At the PBE+D3(BJ) level, Mg replacing As (next to 6 Te) in As2Te3 (space group No. 12) (1/12 substitution) shows a cell length a of 13.85 angstrom, a unit-cell parameter b of 4.054 angstrom, a unit-cell parameter c of 9.821 angstrom, an avg. dopant–NN distance (6 neighbors) of 2.906 angstrom and a volumetric strain based on volume per atom of -1.003 %. According to LDA, K2TaNbO6 (space group P4/mmm) has a cell length a of 3.959 angstrom and a unit-cell parameter c of 7.919 angstrom. At the PBE level, Ga replacing In in Ni3InBi (space group No. 187) (1/6 substitution) shows a cell length a of 4.317 angstrom, a unit-cell parameter c of 5.163 angstrom, an avg. dopant–NN distance (8 neighbors) of 2.649 angstrom and a volumetric strain based on volume per atom of -1.086 %. At the PBE level, BiPO5 (space group Cc) shows a cell length a of 5.214 angstrom, a unit-cell parameter b of 17.95 angstrom and a unit-cell parameter c of 4.548 angstrom. At the PBEsol level, Sc2O2S (space group No. 194) shows a cell length a of 3.509 angstrom and a unit-cell parameter c of 12.46 angstrom. As measured, Sc2O2S (P63/mmc) has a = 3.527 Å (hexagonal). At the PBE level, MnFe2Ni2 (space group No. 107) shows a cell length a of 2.478 angstrom and a unit-cell parameter c of 17.61 angstrom. According to PBE, TaW (space group No. 65) has a cell length a of 3.240 angstrom, a unit-cell parameter b of 4.616 angstrom and a unit-cell parameter c of 4.558 angstrom. At the PBE level, Cl replacing S in ordered ZnS0.5Te0.5 (space group No. 160) (1/7 substitution) shows a cell length a of 4.184 angstrom, a unit-cell parameter c of 20.09 angstrom, an avg. dopant–NN distance (4 neighbors) of 2.785 angstrom and a volumetric strain based on volume per atom of 3.226 %.